Calculated properties

crystal; symmetry; case; method; remark; result
rutile molybdenum dioxide(110); P42/mnm, no. 136; film thickness 3.5 Å; hybrid DFT (HSE06); doubtful: it includes the strain energy of another functional's geometry; surface energy 1.56 J/m²
In6As5P; P31m; -; GFN1-xTB (tight binding); -; volume 27.8 Å³ per atom
Al1 Mn1 Pt1 Rh1; F-43m, no. 216; -; DFT (r2SCAN); doubtful: the cell is unstable against strain in DFT; "shear modulus (Hill average) 70.84 GPa; Young's modulus (Hill average) 189.8 GPa; elastic constant C11 243.0 GPa; elastic constant C12 174.3 GPa; elastic constant C44 114.5 GPa; Poisson's ratio (Hill average) 0.340"
Nb1 Ni1 Ta1(110); Fmmm, no. 69; film thickness 8.4 Å; DFT (PBEsol); -; work function 4.28 eV